DFT results

With r²SCAN with a full core hole, we obtain for the mean spectrum of 8 random O atoms in amorphous mixed oxide of indium, gallium and zinc in the atomic proportions 2:3:1 (melt-quench model no. 7, without defects, 1 eV smearing, energy calibration from the experimental ZnO peak position) (remark: such values missed their lab check; a learned potential made the glass) an O K-edge absorption onset at a cross section of 0.25 Mb of 532.08 eV, an O K-edge XAS intensity-weighted average energy (IWAE, 528–548 eV) of 538.49 eV, an O K-edge NEXAFS peak position (1st of 2) of 534.0 eV and an O K-edge NEXAFS peak energy (2nd peak out of 2) of 537.0 eV.
Calculations on an O atom (neighbours In at 2.06 Å (which has 5 O), In at 2.08 Å (4 O), In at 2.09 Å (5 O)) in In-Zn-O in the amorphous phase (In:Zn at. ratio 1:2) (melt-quench model no. 2, without defects, 1 eV smearing, energy calibration from the experimental ZnO peak position) with r²SCAN with half a core hole (remark: such values missed their lab check; a learned potential made the glass) yield an O K-edge absorption onset at a cross section of 0.25 Mb of 531.37 eV, an O K-edge XAS intensity-weighted average energy (IWAE, 528–548 eV) of 538.28 eV, an O K-edge NEXAFS peak position (1st of 2) of 533.4 eV and an O K-edge NEXAFS peak energy (2nd peak out of 2) of 537.0 eV.
With r²SCAN with half a core hole, we obtain for an O atom (neighbours Zn at 1.88 Å (which has 4 O), Zn at 1.99 Å (5 O), Zn at 2.03 Å (5 O), Zn at 2.13 Å (5 O)) in In-Zn-O in the amorphous phase (In:Zn at. ratio 1:5) (melt-quench model no. 4, without defects, 1 eV smearing, energy calibration from the experimental ZnO peak position) (remark: such values missed their lab check; a learned potential made the glass) an O K-edge absorption onset at a cross section of 0.25 Mb of 531.44 eV, an O K-edge XAS intensity-weighted average energy (IWAE, 528–548 eV) of 538.86 eV, an O K-edge NEXAFS peak position (1st of 3) of 534.8 eV, an O K-edge NEXAFS peak energy (2nd peak out of 3) of 537.0 eV and an O K-edge photoabsorption peak location (no. 3 of 3) of 540.3 eV.
Calculations on an O atom (neighbours Ga at 1.94 Å (which has 5 O), Ga at 1.98 Å (5 O), Zn at 1.99 Å (4 O), Zn at 2.48 Å (4 O); 2.53 Å from the defect) at an O vacancy (charge 0; the missing O was bonded to 1 In and 2 Zn; nearest metals Zn at 1.6 Å, In at 1.6 Å, Zn at 1.9 Å, Ga at 3.4 Å and Ga at 3.6 Å) in amorphous mixed oxide of indium, gallium and zinc in the atomic proportions 1:2:1 (broadening of 1 eV, energy axis shifted so the ZnO peak matches experiment) with r²SCAN with a full core hole (remark: such values missed their lab check; a learned potential made the glass) yield an O K-edge absorption onset at a cross section of 0.25 Mb of 531.92 eV, an O K-edge XAS intensity-weighted average energy (IWAE, 528–548 eV) of 538.27 eV, an O K-edge NEXAFS peak position (1st of 4) of 533.5 eV, an O K-edge NEXAFS peak energy (2nd peak out of 4) of 534.9 eV, an O K-edge photoabsorption peak location (no. 3 of 4) of 540.5 eV and an O K-edge XANES peak energy (peak 4 of 4) of 542.9 eV.
With r²SCAN with half a core hole, we obtain for an O atom (neighbours Ga at 1.88 Å (which has 4 O), Ga at 2.02 Å (5 O), In at 2.29 Å (5 O), In at 2.39 Å (6 O)) in amorphous In-Ga-Zn oxide (In:Ga:Zn = 3:2:1) (defect-free, quenched sample 4, 1 eV broadening, energy scale calibrated to ZnO's measured peak) (remark: such values missed their lab check; a learned potential made the glass) an O K-edge absorption onset at a cross section of 0.25 Mb of 531.92 eV, an O K-edge XAS intensity-weighted average energy (IWAE, 528–548 eV) of 538.76 eV, an O K-edge NEXAFS peak position (1st of 4) of 534.2 eV, an O K-edge NEXAFS peak energy (2nd peak out of 4) of 536.2 eV, an O K-edge photoabsorption peak location (no. 3 of 4) of 539.5 eV and an O K-edge XANES peak energy (peak 4 of 4) of 542.6 eV.
With LAK with a full core hole on r²SCAN geometries, we obtain for an O atom (neighbours Ga at 1.82 Å (which has 4 O), Zn at 1.94 Å (5 O), Ga at 1.97 Å (5 O)) in amorphous mixed oxide of indium, gallium and zinc in the atomic proportions 1:3:2 (melt-quench model no. 5, without defects, 1 eV smearing, energy calibration from the experimental ZnO peak position) (remark: such values missed their lab check; a learned potential made the glass) an O K-edge absorption onset at a cross section of 0.25 Mb of 532.34 eV, an O K-edge XAS intensity-weighted average energy (IWAE, 528–548 eV) of 538.77 eV, an O K-edge NEXAFS peak position (1st of 3) of 535.0 eV, an O K-edge NEXAFS peak energy (2nd peak out of 3) of 539.3 eV and an O K-edge photoabsorption peak location (no. 3 of 3) of 544.8 eV.
Calculations on an O atom (neighbours Ga at 1.81 Å (which has 4 O), Ga at 1.92 Å (5 O), Ga at 1.97 Å (5 O)) in amorphous mixed oxide of indium, gallium and zinc in the atomic proportions 1:4:1 (melt-quench model no. 8, without defects, 1 eV smearing, energy calibration from the experimental ZnO peak position) with LAK with a full core hole on r²SCAN geometries (remark: such values missed their lab check; a learned potential made the glass) yield an O K-edge absorption onset at a cross section of 0.25 Mb of 532.23 eV, an O K-edge XAS intensity-weighted average energy (IWAE, 528–548 eV) of 538.87 eV, an O K-edge NEXAFS peak position (1st of 2) of 534.6 eV and an O K-edge NEXAFS peak energy (2nd peak out of 2) of 539.3 eV.
With LAK with a full core hole on r²SCAN geometries, we obtain for an O atom (of a hydroxyl; neighbours Ga at 1.88 Å (which has 4 O), Zn at 2.09 Å (4 O), Zn at 2.39 Å (4 O); H at 0.974 Å; 0.97 Å from the defect) at interstitial H (charge +1; as a hydroxyl; nearest metals Zn at 2.6 Å, Ga at 2.6 Å, Zn at 2.7 Å, In at 2.8 Å and In at 3.2 Å) in amorphous InGaZnO4 (cooled at 3 K/ps) (1 eV broadening, energy scale calibrated to ZnO's measured peak) (remark: such values missed their lab check; a learned potential made the glass; includes a lasting rearrangement of the glass) an O K-edge absorption onset at a cross section of 0.25 Mb of 533.85 eV, an O K-edge XAS intensity-weighted average energy (IWAE, 528–548 eV) of 539.41 eV, an O K-edge NEXAFS peak position (1st of 2) of 536.1 eV and an O K-edge NEXAFS peak energy (2nd peak out of 2) of 540.7 eV.
With LAK with a full core hole on r²SCAN geometries, we obtain for an O atom (neighbours Ga at 2.08 Å (which has 5 O), In at 2.14 Å (6 O), In at 2.19 Å (6 O), In at 2.22 Å (6 O)) in In-Ga-O in the amorphous phase (In:Ga at. ratio 2:1) (melt-quench model no. 6, without defects, 1 eV smearing, energy calibration from the experimental ZnO peak position) (remark: such values missed their lab check; a learned potential made the glass) an O K-edge absorption onset at a cross section of 0.25 Mb of 531.83 eV, an O K-edge XAS intensity-weighted average energy (IWAE, 528–548 eV) of 538.32 eV, an O K-edge NEXAFS peak position (1st of 2) of 533.6 eV and an O K-edge NEXAFS peak energy (2nd peak out of 2) of 538.4 eV.
Calculations on an O atom (neighbours Ga at 1.84 Å (which has 4 O), Ga at 1.88 Å (5 O), Zn at 2.02 Å (5 O), Zn at 2.25 Å (5 O)) in amorphous mixed oxide of indium, gallium and zinc in the atomic proportions 1:1:4 (melt-quench model no. 6, without defects, 1 eV smearing, energy calibration from the experimental ZnO peak position) with r²SCAN with a full core hole (remark: such values missed their lab check; a learned potential made the glass) yield an O K-edge absorption onset at a cross section of 0.25 Mb of 532.45 eV, an O K-edge XAS intensity-weighted average energy (IWAE, 528–548 eV) of 539.01 eV, an O K-edge NEXAFS peak position (1st of 2) of 535.1 eV and an O K-edge NEXAFS peak energy (2nd peak out of 2) of 539.5 eV.
With r²SCAN with a full core hole, we obtain for an O atom (neighbours Ga at 1.83 Å (which has 4 O), Ga at 1.93 Å (5 O), In at 2.30 Å (5 O), In at 2.58 Å (7 O)) in amorphous mixed oxide of indium, gallium and zinc in the atomic proportions 2:1:2 (melt-quench model no. 5, without defects, 1 eV smearing, energy calibration from the experimental ZnO peak position) (remark: such values missed their lab check; a learned potential made the glass) an O K-edge absorption onset at a cross section of 0.25 Mb of 532.33 eV, an O K-edge XAS intensity-weighted average energy (IWAE, 528–548 eV) of 538.67 eV, an O K-edge NEXAFS peak position (1st of 3) of 534.1 eV, an O K-edge NEXAFS peak energy (2nd peak out of 3) of 538.2 eV and an O K-edge photoabsorption peak location (no. 3 of 3) of 541.9 eV.
Calculations on an O atom (neighbours Zn at 1.98 Å (which has 4 O), In at 2.11 Å (6 O), In at 2.18 Å (6 O), In at 2.19 Å (5 O); 2.28 Å from the defect) at an O vacancy (charge +2; the missing O was bonded to 3 In and 1 Zn; nearest metals In at 2.2 Å, In at 2.4 Å, In at 2.4 Å, Zn at 2.9 Å and Ga at 3.5 Å) in amorphous In-Ga-Zn oxide (In:Ga:Zn = 2:1:1) (1 eV broadening, energy scale calibrated to ZnO's measured peak) with r²SCAN with half a core hole (remark: such values missed their lab check; a learned potential made the glass; includes a lasting rearrangement of the glass) yield an O K-edge absorption onset at a cross section of 0.25 Mb of 531.92 eV, an O K-edge XAS intensity-weighted average energy (IWAE, 528–548 eV) of 538.56 eV, an O K-edge NEXAFS peak position (1st of 2) of 533.9 eV and an O K-edge NEXAFS peak energy (2nd peak out of 2) of 539.3 eV.
Calculations on an O atom (neighbours In at 2.11 Å (which has 5 O), In at 2.20 Å (5 O), In at 2.21 Å (5 O), In at 2.30 Å (4 O); 2.7 Å from the defect) at an O vacancy (charge 0; the missing O was bonded to 4 In; nearest metals In at 1.5 Å, In at 1.9 Å, In at 2.4 Å, In at 2.6 Å and In at 3.7 Å) in amorphous In-Ga-Zn oxide (In:Ga:Zn = 10:1:1) (1 eV broadening, energy scale calibrated to ZnO's measured peak) with LAK with a full core hole on r²SCAN geometries (remark: such values missed their lab check; a learned potential made the glass; includes a lasting rearrangement of the glass) yield an O K-edge absorption onset at a cross section of 0.25 Mb of 531.35 eV, an O K-edge XAS intensity-weighted average energy (IWAE, 528–548 eV) of 538.06 eV, an O K-edge NEXAFS peak position (1st of 2) of 533.0 eV and an O K-edge NEXAFS peak energy (2nd peak out of 2) of 536.2 eV.
With LAK with a full core hole on r²SCAN geometries, we obtain for an O atom (neighbours Ga at 1.86 Å (which has 4 O), Ga at 1.89 Å (5 O), Ga at 1.92 Å (4 O)) in amorphous form of Ga$_{2}$O$_{3}$ (melt-quench model no. 7, without defects, 1 eV smearing, energy calibration from the experimental ZnO peak position) (remark: such values missed their lab check; a learned potential made the glass) an O K-edge absorption onset at a cross section of 0.25 Mb of 532.95 eV, an O K-edge XAS intensity-weighted average energy (IWAE, 528–548 eV) of 538.59 eV, an O K-edge NEXAFS peak position (1st of 2) of 534.4 eV and an O K-edge NEXAFS peak energy (2nd peak out of 2) of 541.0 eV.
With r²SCAN with half a core hole, we obtain for the O atom (of those within 4 Å) whose 1s level changes most at an O vacancy (charge 0) in In-Zn-O in the amorphous phase (In:Zn at. ratio 2:1) (remark: such values missed their lab check; a learned potential made the glass; some sites may ionize in a larger cell; some sites aren't minima in HSE06; some sites include a lasting rearrangement of the glass) a 5-site average of the K-shell photoabsorption threshold E$_{th}$ of O in 4-fold In coordination (0.25 Mb crossing, 1 eV smearing, calibrated to the experimental ZnO peak position) of 530.75 eV, a centre of gravity of the oxygen K-edge absorption spectrum over 528–548 eV, with 1 eV broadening and calibration to the measured peak of ZnO, averaged across 23 sites of 538.12 eV, a spectral centre of mass of the O K-edge absorption (528 to 548 eV, 1 eV smearing, calibrated using the measured peak of ZnO, minimum among 23 sites) of 537.74 eV, a center of gravity of the O K-edge absorption spectrum between 528 and 548 eV (broadened by 1 eV, calibrated against the measured peak of ZnO, highest of 23 sites) of 538.83 eV, a 1σ of the O K-edge XANES centroid (N = 23 sites) of 0.24 eV and an O K-edge XAS centroid (528–548 eV, 1 eV broadening, calibrated to the measured ZnO peak, averaged over the 7 O sites bonded to 3 In) of 538.02 eV.
With LAK with a full core hole on r²SCAN geometries, we obtain for an O atom (neighbours Ga at 1.83 Å (which has 4 O), Ga at 1.85 Å (4 O), Zn at 2.05 Å (4 O)) in Ga-Zn-O in the amorphous phase (Ga:Zn at. ratio 1:1) (melt-quench model no. 3, without defects, 1 eV smearing, energy calibration from the experimental ZnO peak position) (remark: such values missed their lab check; a learned potential made the glass) an O K-edge absorption onset at a cross section of 0.25 Mb of 532.63 eV, an O K-edge XAS intensity-weighted average energy (IWAE, 528–548 eV) of 538.68 eV and an energy of the absorption maximum in the single-peaked O K-edge spectrum of 535.2 eV.
Calculations on a hydroxyl's O at interstitial H (charge +1) in In-Zn-O in the amorphous phase (In:Zn at. ratio 1:3) with r²SCAN with half a core hole (remark: such values missed their lab check; a learned potential made the glass; some sites include a lasting rearrangement of the glass) yield a mean O K-edge absorption onset over 31 sites (cross-section threshold 0.25 Mb, 1 eV broadening, calibrated to the measured ZnO peak) of 533.44 eV, a minimum O K-edge absorption onset over 31 sites (cross-section threshold 0.25 Mb, 1 eV broadening, calibrated to the measured ZnO peak) of 532.76 eV, a maximum O K-edge absorption onset over 31 sites (cross-section threshold 0.25 Mb, 1 eV broadening, calibrated to the measured ZnO peak) of 534.03 eV, a 1σ(E$_{onset}$) for O K-edge absorption over 31 sites of 0.36 eV, an O K-edge absorption onset averaged over the 6 sites bonded to 2 In and 1 Zn (0.25 Mb threshold, 1 eV broadening, calibrated to the measured ZnO peak) of 533.16 eV and an O K-edge absorption onset averaged over the 4 sites bonded to 1 In and 1 Zn (0.25 Mb threshold, 1 eV broadening, calibrated to the measured ZnO peak) of 532.98 eV.
Calculations on an O atom (neighbours Ga at 1.84 Å (which has 4 O), Ga at 1.85 Å (4 O), Ga at 1.97 Å (5 O)) in In-Ga-O in the amorphous phase (In:Ga at. ratio 1:5) (melt-quench model no. 1, without defects, 1 eV smearing, energy calibration from the experimental ZnO peak position) with LAK with a full core hole on r²SCAN geometries (remark: such values missed their lab check; a learned potential made the glass) yield an O K-edge absorption onset at a cross section of 0.25 Mb of 532.85 eV, an O K-edge XAS intensity-weighted average energy (IWAE, 528–548 eV) of 538.95 eV, an O K-edge NEXAFS peak position (1st of 2) of 535.1 eV and an O K-edge NEXAFS peak energy (2nd peak out of 2) of 540.1 eV.
With r²SCAN with a full core hole, we obtain for an O atom (neighbours Ga at 1.85 Å (which has 4 O), Ga at 1.98 Å (5 O), In at 2.13 Å (5 O); 3.13 Å from the defect) at an O vacancy (charge 0; the missing O was bonded to 4 In; nearest metals In at 1.9 Å, In at 2.1 Å, In at 2.2 Å, Ga at 3.3 Å and In at 3.6 Å) in In-Ga-O in the amorphous phase (In:Ga at. ratio 1:2) (broadening of 1 eV, energy axis shifted so the ZnO peak matches experiment) (remark: such values missed their lab check; a learned potential made the glass) an O K-edge absorption onset at a cross section of 0.25 Mb of 531.95 eV, an O K-edge XAS intensity-weighted average energy (IWAE, 528–548 eV) of 538.87 eV, an O K-edge NEXAFS peak position (1st of 4) of 533.4 eV, an O K-edge NEXAFS peak energy (2nd peak out of 4) of 538.4 eV, an O K-edge photoabsorption peak location (no. 3 of 4) of 542.6 eV and an O K-edge XANES peak energy (peak 4 of 4) of 544.5 eV.
With r²SCAN with half a core hole, we obtain for an O atom (neighbours Zn at 1.94 Å (which has 4 O), Zn at 1.94 Å (4 O), In at 2.14 Å (6 O); 3.61 Å from the defect) at an O vacancy (charge 0; the missing O was bonded to 1 In and 3 Zn; nearest metals In at 1.8 Å, Zn at 1.9 Å, Zn at 2.1 Å, Zn at 2.7 Å and Zn at 3.7 Å) in amorphous In-Ga-Zn oxide (In:Ga:Zn = 5:1:6) (1 eV broadening, energy scale calibrated to ZnO's measured peak) (remark: such values missed their lab check; a learned potential made the glass) an O K-edge absorption onset at a cross section of 0.25 Mb of 531.23 eV, an O K-edge XAS intensity-weighted average energy (IWAE, 528–548 eV) of 538.36 eV, an O K-edge NEXAFS peak position (1st of 4) of 534.3 eV, an O K-edge NEXAFS peak energy (2nd peak out of 4) of 537.2 eV, an O K-edge photoabsorption peak location (no. 3 of 4) of 542.4 eV and an O K-edge XANES peak energy (peak 4 of 4) of 545.1 eV.
Calculations on an O atom (neighbours Ga at 1.93 Å (which has 4 O), Zn at 1.95 Å (4 O), Zn at 2.00 Å (4 O), Zn at 2.11 Å (5 O); 1.43 Å from the defect) at an O vacancy (charge +2; the missing O was bonded to 1 Ga and 3 Zn; nearest metals Ga at 1.8 Å, Zn at 2.2 Å, Zn at 2.3 Å, Zn at 2.3 Å and Zn at 3.1 Å) in Ga-Zn-O in the amorphous phase (Ga:Zn at. ratio 1:2) (broadening of 1 eV, energy axis shifted so the ZnO peak matches experiment) with LAK with a full core hole on r²SCAN geometries (remark: such values missed their lab check; a learned potential made the glass) yield an O K-edge absorption onset at a cross section of 0.25 Mb of 532.36 eV, an O K-edge XAS intensity-weighted average energy (IWAE, 528–548 eV) of 538.67 eV, an O K-edge NEXAFS peak position (1st of 4) of 533.7 eV, an O K-edge NEXAFS peak energy (2nd peak out of 4) of 535.8 eV, an O K-edge photoabsorption peak location (no. 3 of 4) of 538.3 eV and an O K-edge XANES peak energy (peak 4 of 4) of 543.4 eV.
Calculations on an O atom (neighbours Ga at 1.85 Å (which has 4 O), Ga at 1.93 Å (5 O), Ga at 1.98 Å (5 O)) in Ga-Zn-O in the amorphous phase (Ga:Zn at. ratio 5:1) (melt-quench model no. 1, without defects, 1 eV smearing, energy calibration from the experimental ZnO peak position) with r²SCAN with half a core hole (remark: such values missed their lab check; a learned potential made the glass) yield an O K-edge absorption onset at a cross section of 0.25 Mb of 532.60 eV, an O K-edge XAS intensity-weighted average energy (IWAE, 528–548 eV) of 539.48 eV, an O K-edge NEXAFS peak position (1st of 3) of 535.1 eV, an O K-edge NEXAFS peak energy (2nd peak out of 3) of 537.4 eV and an O K-edge photoabsorption peak location (no. 3 of 3) of 543.5 eV.
Calculations on an O atom (neighbours Zn at 1.88 Å (which has 4 O), Zn at 1.91 Å (4 O), Zn at 1.93 Å (4 O); 2.98 Å from the defect) at an O vacancy (charge 0; the missing O was bonded to 2 In, 1 Ga and 1 Zn; nearest metals In at 2.3 Å, In at 2.4 Å, Zn at 2.5 Å, Ga at 3.0 Å and Zn at 3.2 Å) in amorphous mixed oxide of indium, gallium and zinc in the atomic proportions 2:1:3 (broadening of 1 eV, energy axis shifted so the ZnO peak matches experiment) with r²SCAN with a full core hole (remark: such values missed their lab check; a learned potential made the glass) yield an O K-edge absorption onset at a cross section of 0.25 Mb of 531.66 eV, an O K-edge XAS intensity-weighted average energy (IWAE, 528–548 eV) of 538.54 eV, an O K-edge NEXAFS peak position (1st of 2) of 534.6 eV and an O K-edge NEXAFS peak energy (2nd peak out of 2) of 542.9 eV.
With r²SCAN with half a core hole, we obtain for an O atom (neighbours Zn at 1.91 Å (which has 4 O), Zn at 1.93 Å (4 O), In at 2.06 Å (5 O)) in amorphous In-Ga-Zn oxide (In:Ga:Zn = 1:1:2) (defect-free, quenched sample 7, 1 eV broadening, energy scale calibrated to ZnO's measured peak) (remark: such values missed their lab check; a learned potential made the glass) an O K-edge absorption onset at a cross section of 0.25 Mb of 531.26 eV, an O K-edge XAS intensity-weighted average energy (IWAE, 528–548 eV) of 538.78 eV, an O K-edge NEXAFS peak position (1st of 4) of 534.5 eV, an O K-edge NEXAFS peak energy (2nd peak out of 4) of 537.7 eV, an O K-edge photoabsorption peak location (no. 3 of 4) of 541.1 eV and an O K-edge XANES peak energy (peak 4 of 4) of 546.8 eV.